First-principles data

[r²SCAN] SrPt2As2 (P21/c): ⟨q_Bader⟩(Sr) = 1.44 e, ⟨q_Bader⟩(Pt) = -0.68 e, ⟨q_Bader⟩(As) = -0.04 e
[r2SCAN+rVV10] LiSbPo2 (No. 15): ⟨q_Bader⟩(Li) = 0.89 e, ⟨q_Bader⟩(Sb) = 0.34 e, ⟨q_Bader⟩(Po) = -0.62 e